Rb3BrF2 (space group Immm); r2SCAN+rVV10; splitting of the top two valence bands: 0.18 eV
Cs2RbMgI5 (space group Immm); r2SCAN+rVV10; splitting of the top two valence bands: 0.04 eV
Ba4PbSe5 (space group I4); r2SCAN+rVV10; splitting of the top two valence bands: 0.04 eV
C6H16N2O6P2Pb (space group C2/c); r2SCAN+rVV10; splitting of the top two valence bands: 0.62 eV
Ra2CdWO6 (space group Fm-3m); r²SCAN; splitting of the top two valence bands: 0.00 eV
ReTeS (space group F-43m); r²SCAN; splitting of the top two valence bands: 0.00 eV
BaSe2 (space group Cm); r2SCAN+rVV10; splitting of the top two valence bands: 0.21 eV
ordered BeGe0.5Si0.5N2 (space group I-4); r²SCAN; splitting of the top two valence bands: 0.00 eV
BiSb3Se6 (space group P2_1/m); r2SCAN+rVV10; splitting of the top two valence bands: 0.20 eV
Rb3Al2Bi3 (space group Cmcm); r2SCAN+rVV10; splitting of the top two valence bands: 0.32 eV
BiCo2GaS6 (space group P2_1/m); r²SCAN; splitting of the top two valence bands: 0.19 eV
Cs3Nd2SmS6 (space group C2/m); r2SCAN+rVV10; splitting of the top two valence bands: 0.00 eV
BaTa2O3(AsO4)2 (space group R-3m); r²SCAN; splitting of the top two valence bands: 0.00 eV
CsLiCrO4 (lithium cesium chromate) (space group P2_1/c); r²SCAN; splitting of the top two valence bands: 0.00 eV
ZnRh2Se4 (space group Fd-3m); r²SCAN; splitting of the top two valence bands: 0.00 eV
SrHf7O15 (space group P-1); r²SCAN; splitting of the top two valence bands: 0.07 eV
Na4PrEr3S8 (space group R-3m); r²SCAN; splitting of the top two valence bands: 0.00 eV
Cs2HfIBr5 (space group I4mm); r2SCAN+rVV10; splitting of the top two valence bands: 0.00 eV
CsBeAs (space group C2/m); r2SCAN+rVV10; splitting of the top two valence bands: 0.39 eV
CsAlO2 (caesium aluminate) (space group Fd-3m); r²SCAN; splitting of the top two valence bands: 0.00 eV
Cs2GeI2Br4 (space group I4/mmm); r2SCAN+rVV10; splitting of the top two valence bands: 0.00 eV
BaSn2I6 (space group R-3m); r2SCAN+rVV10; splitting of the top two valence bands: 0.17 eV
SnO (space group P212121); r²SCAN; splitting of the top two valence bands: 0.17 eV
CsTbGeBr6 (space group P312); r2SCAN+rVV10; splitting of the top two valence bands: 0.94 eV